amorphous InGaZnO4 (cooled at 270 K/ps), Zn atom (bonded to 5 O; to 4 O without the defect; 3.70 Å from the defect) at an O vacancy (charge +2; the missing O was bonded to 1 In, 1 Ga and 2 Zn; nearest metals Zn at 1.6 Å, In at 2.3 Å, Zn at 2.3 Å, Ga at 2.7 Å and In at 3.4 Å) by r²SCAN (remark: not checked against measurements; a learned potential made the glass; without the cell's charged background, about 0.2 eV higher per unit of positive charge; with the core hole its sign may differ) -> initial-state Zn 1s binding-energy shift (relative to its element's mean in the defect-free film) -0.15 eV, initial-state Zn 1s binding-energy shift (relative to the same atom without the defect) 0.07 eV